Simulation summary

Within r²SCAN, In_La in hexagonal La2O3 is found to have a shortest In–O bond length, q = +2 of 2.09 angstrom, an In displacement from the ideal lattice site, charge state +2 of 0.55 angstrom, a shortest In–O bond length, q = 0 of 2.07 angstrom, an In displacement from the ideal lattice site, charge state 0 of 0.40 angstrom, a shortest In–O bond length, q = -2 of 2.42 angstrom and an In displacement from the ideal lattice site, charge state -2 of 0.24 angstrom.